Computed values

When tetragonal CuIn$_{3}$Sb$_{2}$Te$_{2}$ (space group P-4m2, tetragonal) (600 K) is calculated with r2SCAN+rVV10, the κ$_{ph}$ is 2.9 W/(m K), the monoisotopic lattice thermal conductivity is 2.9 W/(m K), the lattice thermal conductivity including grain-boundary scattering (100 nm grains) is 1.8 W/(m K), the lattice component of thermal diffusivity is 2.3 mm²/s, the volumetric heat capacity at constant volume is 1.27 MJ/(m³ K) and the anharmonic linewidth/frequency (heat-capacity-weighted, %) is 3.7.
When tetragonal MgTaMoO$_{6}$ (space group P4$_{2}$nm, tetragonal) (300 K) is calculated with r2SCAN+U, the phonon thermal conductivity along the a axis is 3.5 W/(m K), the κ$_{L}$ along b is 3.5 W/(m K) and the c-axis lattice thermal conductivity is 2.9 W/(m K).
When trigonal Zn$_{4}$Ta$_{2}$O$_{9}$ (space group P-3c1, trigonal) (300 K) is calculated with r2SCAN meta-GGA, the κ$_{ph}$ is 2.9 W/(m K), the monoisotopic lattice thermal conductivity is 2.9 W/(m K), the lattice thermal conductivity including grain-boundary scattering (100 nm grains) is 2.3 W/(m K), the lattice component of thermal diffusivity is 0.97 mm²/s, the volumetric heat capacity at constant volume is 2.98 MJ/(m³ K) and the anharmonic linewidth/frequency (heat-capacity-weighted, %) is 4.4.
When tetragonal CdZnSi$_{2}$P$_{4}$ (space group I-4, tetragonal) (300 K) is calculated with r2SCAN meta-GGA, the κ$_{ph}$ is 15 W/(m K), the monoisotopic lattice thermal conductivity is 16 W/(m K), the lattice thermal conductivity including grain-boundary scattering (100 nm grains) is 4.5 W/(m K), the lattice component of thermal diffusivity is 8.8 mm²/s, the volumetric heat capacity at constant volume is 1.75 MJ/(m³ K) and the anharmonic linewidth/frequency (heat-capacity-weighted, %) is 0.74.